First-principles data

HSE06//r²SCAN+rVV10 run on initially clean w-ZnO(10-10) after exchanging 0.7 O per nm² for 2 Br each, reaction O(surface) + 2 HBr(g) → 2 Br(surface) + H2O(g), surface area of 1.34 nm² per cell (remark: not checked against measurements) finished: cumulative average reaction energy up to this coverage, starting from zero = -2.52 eV
rev-vdW-DF2//r²SCAN+rVV10 run on TiN(111), with a full layer of O in the places of the next N, after adsorbing 19.4 F per nm², reaction 1/2 F2(g) → F(surface), surface area of 0.93 nm² per cell (remark: not checked against measurements; a rebuilt layer, which a real surface needn't reach) finished: cumulative average reaction energy up to this coverage, starting from zero = -3.31 eV, mean reaction energy between 12.9 nm⁻² and this coverage = -3.14 eV
rev-vdW-DF2//r²SCAN+rVV10 run on H-adsorbed InP(110) (θ = 8.2 H/nm², initially adsorbate-free surface), reaction H(g) → H(surface), surface area of 1.47 nm² per cell (remark: r2SCAN+rVV10 missed its lab check on metals) finished: cumulative average reaction energy up to this coverage, starting from zero = -2.60 eV
RPBE//r²SCAN+rVV10 run on F-adsorbed NiAl(110) (θ = 26.0 F/nm², initially adsorbate-free surface), reaction 1/2 F2(g) → F(surface), surface area of 0.92 nm² per cell (remark: r2SCAN+rVV10 missed its lab check; a rebuilt layer, which a real surface needn't reach) finished: cumulative average reaction energy up to this coverage, starting from zero = -3.87 eV, mean reaction energy between 17.3 nm⁻² and this coverage = -3.87 eV
r²SCAN+rVV10 run on Cl-adsorbed GaAs(110) (θ = 11.8 Cl/nm², initially adsorbate-free surface), reaction Cl(g) → Cl(surface), surface area of 1.35 nm² per cell (remark: this method missed its lab check on metals; a rebuilt layer, which a real surface needn't reach) finished: cumulative average reaction energy up to this coverage, starting from zero = -2.95 eV
RPBE//r²SCAN+rVV10 run on copper (110) surface, bare before adsorption, with 11.2 × 10¹⁴ I atoms/cm² adsorbed, reaction HI(g) → I(surface) + 1/2 H2(g), surface area of 0.72 nm² per cell (remark: r2SCAN+rVV10 missed its lab check; a rebuilt layer, which a real surface needn't reach) finished: cumulative average reaction energy up to this coverage, starting from zero = -0.71 eV
RPBE//r²SCAN+rVV10 run on silicon (111) surface, initially bare with a (2×2) adatom and rest-atom structure, with 5.2 × 10¹⁴ H atoms/cm² adsorbed, reaction H(g) → H(surface), surface area of 1.53 nm² per cell (remark: r2SCAN+rVV10 missed its lab check on metals; a rebuilt layer, which a real surface needn't reach) finished: cumulative average reaction energy up to this coverage, starting from zero = -3.06 eV
r²SCAN+rVV10 run on bare buckled-dimer Ge(100), p(2×2) cell, following hydrogen adsorption to 7.8 × 10¹⁴ cm⁻², reaction H(g) → H(surface), surface area of 1.28 nm² per cell (remark: this method missed its lab check on metals; a rebuilt layer, which a real surface needn't reach) finished: cumulative average reaction energy up to this coverage, starting from zero = -2.86 eV